First-principles data

Calculations on Cu₂AlGaSe₄ [#82] with PBEsol (remark: doubtful: it includes the strain energy of another functional's geometry) yield an energy of mixing from CuAlSe2 and CuGaSe2 in the I-42d structure of 1.245 meV/atom.